According to HSE06-D3(BJ) on r2SCAN+rVV10 geometries, polar α-In2Se3-type monolayer In2S3 covered with a monolayer of HfSe2 (1×1 polar layer strained to the 1×1 HfSe2 lattice, with its polarization and tetrahedrally coordinated side toward the overlayer) (remark: not checked against measurements) has an electrostatic potential step ΔV (upper minus lower vacuum) of 1.746 V.